We ran SevenNet-l3i5 (machine-learned potential) on TiCoNi2Al2 (Amm2) (remark: doubtful: it relaxed to a cell whose proportions differ from the given one's by over 8%) and found that its incompressibility is 158 GPa.
We ran DFT-PBEsol on the (100) surface of ZrO2 (P42/nmc) (3.6 Å film) and found that its conduction band minimum below the vacuum level is 2.76 eV. As measured, ZrO2 (phase not stated) has an electron affinity of 2.5 eV.
When the (010) surface of SnGeO4 (Cmmm) (13.1 Å film) is calculated with RPBE (remark: doubtful: it includes the strain energy of another functional's geometry), the surface energy is 0.72 J m-2.
When the (110) surface of BN (F-43m) (3.8 Å film) is calculated with DFT-PBE, the IP is 6.21 eV.
When the (010) surface of HfZrO4 (Pc) (10.1 Å film) is calculated with DFT-PBEsol, the IP is 6.89 eV.
We ran DFT-PBE on a neutral Nb-on-Ti antisite in Ti2NbAl9 (C2/m) (36-atom cell) and found that its N(E) within ~0.4 eV of EF is 0.328 states/eV per atom.
When an ordered Ga0.2Al0.8As0.6Sb0.4(11-20) slab (R3m) (8.3-Å-thick slab) is calculated with DFT-PBEsol, the IP is 5.06 eV.
When Fe2AlGaF10 (C2/m) is calculated with PBE+D2, the highest spin magnetic moment among all atomic sites is 3.321 μB.
We ran Stillinger-Weber (force field) on ordered ZnTe0.25Se0.25S0.5 (P-42m) and found that its atomic volume is 22.8 A^3/atom.
When ordered Sr0.5Ca0.5O (P-6m2) is calculated with HSE06+D3(BJ), the calculated energy gap is 4.65 eV.
We ran rev-vdW-DF2 on NbSi3C4 (R3m) (remark: doubtful: the average over energy may be far from the value at the Fermi level itself, and can even change the other way) and found that its N(E) within ~0.4 eV of EF is 0.289 states/eV per atom.
We ran DFT (r2SCAN) on In4PbTe3 (I4/mcm) and found that its ΔHf is -0.28 eV per atom.